Simulation summary

Within DFT-PBEsol, MnFe3 (space group R-3m) is found to have a unit-cell edge length a of 7.886 Å, a cell length c of 2.389 Å, a density of 8.612 g/cm³, an average nearest-neighbor distance of 2.389 Å and a mean nearest-neighbour (NN) distance of iron for a coordination number of 8 of 2.406 Å.

IrPd2NiGe2 (space group P4/nmm) was studied in DFT-PBEsol, where its density of states N(E) averaged over approximately EF ± 0.4 eV equals 0.425 states/eV per atom, its Voigt–Reuss–Hill shear modulus equals 41.73 GPa, its Hill-averaged Young's modulus equals 116.6 GPa, its C11 equals 232.0 GPa, its C12 equals 165.6 GPa and its C13 equals 151.8 GPa.

Be4NiSi (space group F-43m) was studied in DFT-PBEsol, where its unit-cell edge length a equals 5.933 Å.

Hf5TiCr2N8 (space group I4/mmm) was studied in DFT-PBEsol (remark: doubtful: a reported test of magnetic order or of stability may not show what is said of it), where its magnetic moment equals 0.3 μB/atom.

A neutral vacancy on the Se sublattice (V_{Se}) (site 2 of 7) in Hf3Zr2S3Se7 (space group P3m1) (45-atom cell, from the pure elements) was studied in PET-OMat-S (machine-learned potential) (remark: doubtful: it includes the strain energy of another functional's geometry), where its ΔEf equals 2.6 eV.

Within PBE+D4, the (110) surface plane of roquesite (CuInS2) (7.9 Å film) is found to have an E_vac − E_CBM of 4.4 eV. In the lab, CuInS2 (chalcopyrite, I-42d) shows an electron affinity of 4.04 eV.

The (10-10) surface of HfTiN2 (space group P-3m1) (10.7 Å film) was studied in DFT-PBE, where its DOS(EF) equals 0.424 states/eV per atom.

Vanadium substituting for Nb in NbWS4 (space group P-6m2) (1 in 4) was studied in DFT (LDA), where its density of states N(E) averaged over approximately EF ± 0.4 eV equals 0.375 states/eV per atom, its total magnetization of the cell equals 0.002 μ_B and its maximum local spin moment equals 0.001 μ_B.

Ga2Al2N3P (space group P3m1) was studied in DFT-PBE, where its bulk modulus K equals 140 GPa.

An atomically thin sheet of W2Mo2S5Te3 (space group Cm) (2 layers) was studied in PBE+D3(BJ), where its average nearest-neighbor distance equals 2.477 Å, its distance between the outermost atomic planes equals 10.90 Å and its average interlayer spacing equals 6.816 Å.

Within DFT-PBEsol, a (110)-oriented CuAlTe2 surface (space group I-42d) (6.4 Å film) is found to have a specific surface energy of 0.4 J m⁻².

Within HSE06@PBE, Sn2GeSiO8 (space group Cmm2) is found to have a calculated widest gap in the density of states around EF of 3.345 eV and a calculated electronic gap between occupied and empty levels of 3.345 eV.

Within rev-vdW-DF2, Ba4BiP (space group Cmcm) is found to have a calculated band gap of 0.0 eV.

Within DFT-PBEsol, a (10-10)-oriented delafossite CuInO2 surface (3.8 Å film) is found to have a WF of 5.5 eV.

The (101) surface of HfO2 (space group P42/nmc) (11.7 Å film) was studied in rSCAN, where its E_vac − E_CBM equals 2.4 eV. Measurements on HfO2 (phase not stated) find an electron affinity of 2.5 eV.

Within rSCAN, TiO2 (space group P6_222) is found to have a calculated widest gap in the density of states around EF of 3.989 eV and a calculated electronic gap between occupied and empty levels of 3.989 eV. Experiment gives TiO2 (anatase, I41/amd) a band gap of 3.2 eV (bulk).

Within EAM (force field), TaW2Mo2 (space group I4/mmm) is found to have a lowest ω_opt(Γ) (< 0 if imaginary) of 106.6 cm⁻¹.

Within PBE+D3, Si3GeAs4O2 (space group P1) is found to have an atomic volume of 20 A^3/atom.

a (110)-oriented MnSb4 surface (space group C2/m) (7.9 Å film) was studied in DFT-PBE, where its density of states N(E) averaged over approximately EF ± 0.2 eV equals 0.547 states/eV per atom, its spin polarization near EF equals 10.15 % and its maximum local spin moment equals 3.426 μ_B.

Within DFT-r2SCAN, Cs6OBrCl3 (space group R-3c) (remark: doubtful) is found to have a directionally averaged hole effective mass (harmonic mean) of 5.652 m0.

a (010)-oriented WMoSi4 surface (space group Cmmm) (15.6 Å film) was studied in DFT-PBEsol, where its density of states N(E) averaged over approximately EF ± 0.2 eV equals 0.317 states/eV per atom.

Within rev-vdW-DF2, Bi substituting for Te (Bi_{Te}) (6-fold site) in SnSb2Te4 (space group R-3m) (1 in 16) is found to have a calculated electronic gap between occupied and empty levels of 0.000 eV.

SrCa3O4 (space group R-3m) was studied in DFT-PBE (remark: doubtful: it includes the strain energy of another functional's geometry), where its enthalpy of formation equals -2.9 eV/atom.

Within rev-vdW-DF2, Ca12N4As3P (space group Pm) is found to have an electron band mass of 0.37 m0.

Within rVV10, a (010)-oriented GeSc2SeTe3 surface (space group Imm2) (8.6 Å film) is found to have an E_vac − E_CBM of 4.2 eV.

Within PBE0@PBE, the (10-10) surface of 4H-SiC (space group P63mc) (5.3 Å film, hydrogen-capped) is found to have a calculated band gap of 4.9 eV. In experiments on bulk SiC (4H, P63mc), the band gap is 3.26 eV (indirect).

a (101)-oriented TiSb2 surface (space group I4/mcm) (8.7 Å film) was studied in DFT-PBEsol, where its WF equals 4.2 eV.

Within DFT-PBEsol, GaAlPSb (space group R3m) is found to have a unit-cell edge length a of 4.099 Å, a cell length c of 20.19 Å, a density of 4.230 g/cm³, an average nearest-neighbor distance of 2.444 Å and a minimum nearest-neighbour distance of 2.363 Å.

In2Ga2AlP2As3 (space group Cm) was studied in DFT-PBEsol, where its directionally averaged hole effective mass (harmonic mean) equals 0.115 m0 and its mixing energy relative to In4AlP2As3 and Ga4AlP2As3 in the Cm structure equals 11.09 meV atom⁻¹.

a (010)-oriented TiIrSi2 surface (space group P2_1/m) (8.0 Å film) was studied in PET-OMAD-S (machine-learned potential), where its specific surface energy equals 1.6 J m⁻².

Within DFT-r2SCAN, As substituting for Ge (As_{Ge}) (site 2 of 3) in W4Ge3Si5 (space group Amm2) (1 in 6) is found to have a unit-cell edge length a of 3.256 Å, a b-axis lattice constant of 6.514 Å, a cell length c of 15.91 Å, an avg. dopant–NN distance (10 neighbors) of 2.694 Å and a change in average atomic volume of 0.226 %.

Within DFT-HSE06, an atomically thin sheet of VCrBr6 (remark: doubtful: it includes the strain energy of another functional's geometry) is found to have an alloy formation energy referenced to the corresponding CrBr3 and VBr3 sheets of 67.02 meV atom⁻¹.